At the B3LYP level, Si3GeC4 (P-43m) shows a computed E<sub>g</sub> of 3.15 eV. According to WC+SOC, Ru<sub>2</sub>NiAl<sub>3</sub> (P-3m1, #164) (pressure: 7.5 GPa) has an electronic density of states near the Fermi level (within about 0.2 eV) of 0.224 states/eV per atom.